1. amorphous multicomponent oxide with In, Ga and Zn cations in a mole ratio of 2:1:3, O atom (bonded to 3 Zn; 3.31 Å from the defect) at an O vacancy holding one H (charge -1; as H on metal; the missing O was bonded to 1 In, 2 Ga and 1 Zn; nearest metals Ga at 1.3 Å, In at 1.7 Å, Zn at 2.7 Å, Ga at 3.1 Å and Zn at 3.3 Å): LAK on r²SCAN geometries (remark: such values missed their lab check; a learned potential made the glass; metals trap two of the electrons, and in HSE06 such forms are almost never as stable as charge +1; the sign means little, as η is near 1) oxygen-17 quadrupolar coupling C_Q 2.09 MHz